Calculated properties

NaMgSb [No. 129] / DFT-PBE / stiffness matrix element C33: 50.42 GPa / stiffness matrix element C44: 13.07 GPa / Poisson's ratio (Voigt–Reuss–Hill average): 0.260 / longitudinal wave speed c_L in a polycrystal: 3.784 km s⁻¹ / aggregate shear-wave velocity V_S: 2.157 km s⁻¹ / Θ_D (elastic): 235.5 K
BiIn2GaO6 [No. 146] / DFT-PBE / stiffness matrix element C33: 170.9 GPa / stiffness matrix element C44: 47.34 GPa
In6P5As [P3m1] / DFT-PBEsol / stiffness matrix element C33: 121.1 GPa / stiffness matrix element C44: 27.39 GPa
Pb3CGe2 [No. 119] / DFT (LDA) / stiffness matrix element C33: 71.48 GPa / stiffness matrix element C44: 26.72 GPa